Calculated properties

DFT (LDA) run on cubic ScN (scandium mononitride) (Fm3̄m, cubic), constrained to the TiN lattice finished: density of states within about 0.2 eV of the Fermi energy = 0.049 states/eV per atom, Voigt–Reuss–Hill shear modulus = 254.5 GPa, E_VRH = 642.7 GPa, elastic modulus C11 = 964.0 GPa, elastic modulus C12 = 194.7 GPa, elastic modulus C44 = 191.9 GPa
vdW-DF2 run on PdNb2S3Se3 (Cm), -0.8% uniaxial strain along [010] finished: volume per atom = 23.4 Å³ per atom
DFT-r2SCAN run on cubic CGe₃Si₄ (P4̄3m, cubic) finished: volume per atom = 18.0 Å³ per atom
DFT-PBEsol run on Pt2GeSi (Pmc21), +2.4% uniaxial strain along [001] finished: density of states within about 0.2 eV of the Fermi energy = 0.238 states/eV per atom, strain-induced change in total energy = 4.215 meV per atom, applied uniaxial stress (σ > 0 for tension) = 3.492 GPa
DFT-r2SCAN run on Li6NI3 (I4/m) finished: calculated minimum direct band gap = 3.198 eV
DFT-PBEsol run on hexagonal ordered Ta₀.₅Nb₀.₅Co₃ (P6̄m2, hexagonal), +3.6% [11̄00] uniaxial strain finished: cell parameter a = 5.222 angstrom, length of lattice vector c = 4.062 angstrom, D_calc = 11.13 g/cc, nearest-neighbor distance averaged over all atoms = 2.447 angstrom, shortest Nb–neighbor distance in the first coordination shell = 2.524 angstrom, d_max from Nb to its first coordination shell = 2.620 angstrom
PET-OMat-S+D3(BJ) (machine-learned potential) run on SnSiGe2 (Cm), +2% uniaxial strain along [100] finished: volume per atom = 25.1 Å³ per atom
MACE-MPA-0 (machine-learned potential) run on trigonal CMoNbSi (P3m1, trigonal) finished: formation energy per atom = -0.21 eV per atom